r2SCAN+rVV10 gives InIrSe₃ (R3̄, #148) an effective mass of electrons of 0.16 m₀.
r²SCAN predicts that LiBaGdO₃ (Cmcm, #63) has a first-order pressure coefficient of the electronic gap of -9.0 meV/GPa, a calculated V(dE_g/dV) of 0.84 eV, a calculated direct-gap volume deformation potential a_V of 0.70 eV, a fractional change in magnetic moment per fractional change in volume of 0.02 and a modulus of hydrostatic compression of 93.6 GPa.